r2SCAN+rVV10 predicts that amorphous Si62Al22Ca16 oxide (remark: a learned potential made the glass) has a mean Born charge (Al) of 2.69 e, a mean Born charge (Ca) of 2.35 e, a mean Born charge (O) of -1.69 e and a mean Born charge (Si) of 3.15 e.

r2SCAN+rVV10 predicts that amorphous Si52Al35B13 oxide (remark: a learned potential made the glass) has a mean Born charge (Al) of 2.68 e, a mean Born charge (B) of 2.18 e, a mean Born charge (O) of -1.63 e and a mean Born charge (Si) of 3.18 e.

r2SCAN+rVV10 gives amorphous La0.69Hf0.18Si0.13O1.655 (remark: a learned potential made the glass) a mean Born charge (Hf) of 4.72 e, a mean Born charge (La) of 4.09 e, a mean Born charge (O) of -2.47 e and a mean Born charge (Si) of 3.15 e.

r2SCAN+rVV10 gives amorphous Bi0.58Nb0.42O1.92 (remark: a learned potential made the glass) a mean Born charge (Bi) of 4.38 e, a mean Born charge (Nb) of 5.85 e and a mean Born charge (O) of -2.59 e.

r2SCAN+rVV10 gives amorphous Ga32Sn30Zn21Zr17 oxide (remark: a learned potential made the glass) a mean Born charge (Ga) of 3.05 e, a mean Born charge (O) of -2.15 e, a mean Born charge (Sn) of 4.07 e, a mean Born charge (Zn) of 2.18 e and a mean Born charge (Zr) of 4.90 e.

r2SCAN+rVV10 gives amorphous Ti0.74Nb0.2Pb0.06O2.04 (remark: a learned potential made the glass) a mean Born charge (Nb) of 6.44 e, a mean Born charge (O) of -2.68 e, a mean Born charge (Pb) of 3.53 e and a mean Born charge (Ti) of 5.31 e.

r2SCAN+rVV10 predicts that amorphous Si51Ca49 oxynitride with 26% N (remark: a learned potential made the glass) has a mean Born charge (Ca) of 2.37 e, a mean Born charge (N) of -2.23 e, a mean Born charge (O) of -1.92 e and a mean Born charge (Si) of 2.96 e.

r2SCAN+rVV10 predicts that amorphous SiBOxNy (Si:B = 80:20, O:N = 20:80) (remark: a learned potential made the glass) has a mean Born charge (B) of 2.15 e, a mean Born charge (N) of -2.34 e, a mean Born charge (O) of -1.96 e and a mean Born charge (Si) of 3.31 e.

r2SCAN+rVV10 gives amorphous Zr0.61Sr0.39O1.61 (remark: a learned potential made the glass) a mean Born charge (O) of -2.42 e, a mean Born charge (Sr) of 2.56 e and a mean Born charge (Zr) of 4.75 e.

r2SCAN+rVV10 gives amorphous Hf0.85Zr0.15O2 (remark: a learned potential made the glass) a mean Born charge (Hf) of 5.05 e, a mean Born charge (O) of -2.53 e and a mean Born charge (Zr) of 5.10 e.

r2SCAN+rVV10 gives amorphous Ge18Se82 (remark: a learned potential made the glass) a mean Born charge (Ge) of 2.37 e and a mean Born charge (Se) of -0.52 e.

r2SCAN+rVV10 predicts that amorphous HfMgSrOxNy (Hf:Mg:Sr = 54:38:8, O:N = 94:6) (remark: a learned potential made the glass) has a mean Born charge (Hf) of 4.68 e, a mean Born charge (Mg) of 2.10 e, a mean Born charge (N) of -2.87 e, a mean Born charge (O) of -2.33 e and a mean Born charge (Sr) of 2.60 e.